First-principles data

With r²SCAN, we obtain for the Ni₂Ti₃W (1 1 0) surface [P4/mmm, no. 123] (thickness t = 6.6 Å) a work function of 4.42 eV. With HSE, we obtain for the (10-10) surface of ScS [P63/mmc] (12.3 Å film) a work function of 3.39 eV. With r2SCAN-L, we obtain for a (10-10) film of Sc3RhCu2 (about 8 Å thick ({211} on the underlying cubic axes)) a work function of 3.39 eV. Calculations on the BaInRh₂ (101̄0) surface [P6₃/mmc, no. 194] (thickness t = 12.0 Å) with BEEF-vdW yield a work function of 3.33 eV. With optPBE-vdW, we obtain for the Pb₈Te (0 0 1) surface [I4/mmm, no. 139] (thickness t = 10.0 Å) a work function of 4.00 eV. With HSE, we obtain for the (110) surface of SrZrPd2 [P4/mmm] (4.8 Å film) a work function of 2.84 eV. With r²SCAN, we obtain for a (001)-oriented film of Ca₃GaIn (thickness ≈ 8 Å, indexed as {110} in the underlying tetragonal cell, Li substituted for the outermost Ca) a work function of 3.63 eV. With BEEF-vdW, we obtain for the (001) surface of MgScGa [Pnma] (4.1 Å film) a work function of 3.68 eV. Calculations on the AgCu₂ (1 1 0) surface [I4/mmm, no. 139] (thickness t = 7.7 Å) with r²SCAN yield a work function of 4.37 eV. Calculations on the GeHfV (0 0 1) surface [P4/nmm, no. 129] (thickness t = 7.2 Å) with HSE yield a work function of 2.98 eV. Calculations on the (100) surface of ZrCoSi [Pnma] (16.0 Å film) with r2SCAN+rVV10 yield a work function of 4.85 eV. With r2SCAN+SOC, we obtain for the ordered Ba₀.₅Ca₀.₅ (1 0 0) surface [P4/nmm, no. 129] (thickness t = 14.0 Å) a work function of 2.49 eV.